Simulation summary

Within harmonic transition-state theory on rev-vdW-DF2, the elementary step Al(CH₃)₃* + * → Al(CH₃)₂* + CH₃* on Mo(111) (remark: this method missed its lab check on barriers) is found to have a base-10 logarithm of the forward reaction rate constant in s⁻¹ at 200 °C of 8.2, a base-10 logarithm of the forward reaction rate constant in s⁻¹ at 300 °C of 9.0, a base-10 logarithm of the forward reaction rate constant in s⁻¹ at 400 °C of 9.6, a log10 of the reverse reaction rate per site in s⁻¹ at unit coverages and 300 °C of 8.7 and a base-10 logarithm of the reactive sticking coefficient at 300 °C of 0.0. the reaction Ru(C6H6)* + O* → Ru(cyclo[CCHCHCHCHCH])* + OH* on Ru(10-15) was studied in harmonic transition-state theory on rev-vdW-DF2 (remark: this method missed its lab check on barriers), where its lg(kf/s⁻¹) at 200 °C, site-normalised, unit coverages equals -5.1, its lg(kf/s⁻¹) at 300 °C, site-normalised, unit coverages equals -2.0, its lg(kf/s⁻¹) at 400 °C, site-normalised, unit coverages equals 0.2 and its log10 of the reverse reaction rate per site in s⁻¹ at unit coverages and 300 °C equals 1.0. Within harmonic transition-state theory on RPBE//rev-vdW-DF2, the reaction Rh(cod)* → Rh(cyclo[CH2CH2CHCHCH2CHCHCH])* + H* on Rh(211) (cod: 1,5-cyclooctadiene) is found to have a base-10 logarithm of the forward reaction rate constant in s⁻¹ at 200 °C of 6.5, a base-10 logarithm of the forward reaction rate constant in s⁻¹ at 300 °C of 7.5, a base-10 logarithm of the forward reaction rate constant in s⁻¹ at 400 °C of 8.2 and a log10 of the reverse reaction rate per site in s⁻¹ at unit coverages and 300 °C of 6.7. Within harmonic transition-state theory on r²SCAN+rVV10//rev-vdW-DF2, the elementary step CO₂* → CO* + O* on C-covered Ir(111) with 3.9 preadsorbed C atoms per nm² (1.03 nm² of surface per periodic cell) (remark: the same calculation in rev-vdW-DF2 missed its lab check on clean surfaces' barriers; the search may have missed a lower arrangement of the layer) is found to have a base-10 logarithm of the forward reaction rate constant in s⁻¹ at 200 °C of 1.2, a base-10 logarithm of the forward reaction rate constant in s⁻¹ at 300 °C of 2.8, a base-10 logarithm of the forward reaction rate constant in s⁻¹ at 400 °C of 4.0, a log10 of the reverse reaction rate per site in s⁻¹ at unit coverages and 300 °C of 1.7 and a log₁₀ of the reaction probability per gas-surface collision at 300 °C, without blocking by the layer of -8.7. Within harmonic transition-state theory on optB88-vdW//rev-vdW-DF2, CH₃C* dissociation to CH₂C* and H* on Mo/Si-terminated t-MoSi₂(110) (remark: the same calculation in rev-vdW-DF2 missed its lab check on barriers) is found to have a base-10 logarithm of the forward reaction rate constant in s⁻¹ at 200 °C of 6.6, a base-10 logarithm of the forward reaction rate constant in s⁻¹ at 300 °C of 7.5, a base-10 logarithm of the forward reaction rate constant in s⁻¹ at 400 °C of 8.2 and a log10 of the reverse reaction rate per site in s⁻¹ at unit coverages and 300 °C of 10.0.